[r2SCAN on HSE06 geometries] zincblende GaAs, Ta_Ga, charge +1, spin 1/2, about D2d symmetry, nucleus: As with 4 Ga at 2.44 to 2.46 Å, 6.2 Å from the atom with the most spin, mean of 8 alike: ⁷⁵As nuclear quadrupole coupling constant = 8.42 MHz, Voronoi spin population of the atom = 0.003 electrons